Calculated properties

DFT-PBEsol gives Au<sub>3</sub>Ag<sub>3</sub>Ga (P6<sub>3</sub>/m) (remark: without LO-TO splitting) a top zone-centre optical mode of 165 cm-1. DFT-PBEsol gives Sc<sub>3</sub>Rh<sub>4</sub>Zn (R-3m) (remark: without LO-TO splitting) a top zone-centre optical mode of 275 cm-1. rVV10 predicts that Ga<sub>2</sub>Te<sub>5</sub> (digallium pentatelluride) (Cmc2<sub>1</sub>) (remark: without LO-TO splitting) has a top zone-centre optical mode of 226 cm-1. PET-MAD-S 1.6 (machine-learned potential) gives Mg<sub>3</sub>Sc<sub>4</sub>Al (P4/mmm) (remark: without LO-TO splitting) a top zone-centre optical mode of 279 cm-1. PET-OMAD-S (machine-learned potential) predicts that RhZn<sub>2</sub>Ga (P2<sub>1</sub>/m) (remark: without LO-TO splitting) has a top zone-centre optical mode of 252 cm-1. SevenNet-l3i5 (machine-learned potential) predicts that BaAgSn (P4/nmm) (remark: without LO-TO splitting) has a top zone-centre optical mode of 106 cm-1. DFT-PBEsol gives Y<sub>2</sub>PtSi (P2<sub>1</sub>/m) (remark: without LO-TO splitting) a top zone-centre optical mode of 266 cm-1. DFT-PBEsol predicts that Ga5PAs4 (I-4m2) (remark: without LO-TO splitting) has a top zone-centre optical mode of 349 cm-1. SevenNet-l3i5 (machine-learned potential) gives Sn<sub>2</sub>Te<sub>5</sub> (C2/m) (remark: without LO-TO splitting) a top zone-centre optical mode of 162 cm-1. DFT-PBEsol gives Mo<sub>2</sub>Si<sub>3</sub>C<sub>5</sub> (Imm2) (remark: without LO-TO splitting) a top zone-centre optical mode of 772 cm-1. PET-OMat-S+D3(BJ) (machine-learned potential) gives Mg4MnSTe4 (I-4) (remark: without LO-TO splitting) a top zone-centre optical mode of 326 cm-1. MACE-MPA-0 (machine-learned potential) gives Ba<sub>2</sub>CaAg<sub>2</sub>S<sub>4</sub> (C2/m) (remark: without LO-TO splitting) a top zone-centre optical mode of 247 cm-1. PET-OMAD-S (machine-learned potential) predicts that SrScP (P4/nmm) (remark: without LO-TO splitting) has a top zone-centre optical mode of 327 cm-1. PET-OMat-S (machine-learned potential) gives Rb2ZrCl2I4 (C2/m) (remark: without LO-TO splitting) a top zone-centre optical mode of 292 cm-1. PET-OMAD-S (machine-learned potential) gives TiCu<sub>3</sub> (P6<sub>3</sub>/mmc) (remark: without LO-TO splitting) a top zone-centre optical mode of 263 cm-1. EAM (force field) gives Co<sub>2</sub>PtPd (P4/mmm) (remark: without LO-TO splitting) a top zone-centre optical mode of 254 cm-1. DFT-PBEsol predicts that MgLaZnIn (F-43m) (remark: without LO-TO splitting) has a top zone-centre optical mode of 181 cm-1. DFT-PBEsol predicts that Mg<sub>2</sub>Sc<sub>2</sub>MnS<sub>6</sub> (C2/m) (remark: without LO-TO splitting) has a top zone-centre optical mode of 329 cm-1. DFT-PBEsol gives Pb<sub>3</sub>CdS<sub>4</sub> (Imm2) (remark: without LO-TO splitting) a top zone-centre optical mode of 254 cm-1. DFT-PBEsol predicts that Hf2ZrTiN2 (Amm2) (remark: without LO-TO splitting) has a top zone-centre optical mode of 584 cm-1. MACE-MPA-0+D3(BJ) (machine-learned potential) gives Mg<sub>2</sub>Al<sub>2</sub>Se<sub>3</sub>Te<sub>2</sub> (P-3m1) (remark: without LO-TO splitting) a top zone-centre optical mode of 457 cm-1. DFT-PBEsol gives Sc<sub>3</sub>NiAl<sub>3</sub>Si<sub>2</sub> (P-62m) (remark: without LO-TO splitting) a top zone-centre optical mode of 383 cm-1. DFT-PBEsol gives AgIn<sub>5</sub> (P4/mmm) (remark: without LO-TO splitting) a top zone-centre optical mode of 117 cm-1. PET-MAD-S 1.6 (machine-learned potential) predicts that BaSbAs (P2<sub>1</sub>/m) (remark: without LO-TO splitting) has a top zone-centre optical mode of 203 cm-1.